Simulation summary

According to DD-PBE0 on HSE06 geometries, the Be-Ge pair (BeAl–GeAl) in AlN (charge -1, spin 1/2, about Cs symmetry, nucleus: N with 1 Be at 1.79 Å, 2 Al at 1.89 Å and 1 Ge at 1.95 Å, 1.95 Å from the atom with the most spin) (remark: this charge is never the stable one) has a ¹⁴N isotropic hyperfine coupling constant of 57.4 MHz, a ¹⁴N dipolar HFCC A_dip (A∥ = A_iso + 2A_dip) of 6.68 MHz, a ¹⁴N nuclear quadrupole coupling constant of 1.68 MHz and a net unpaired spin inside the atomic Voronoi polyhedron of 0.137 electrons.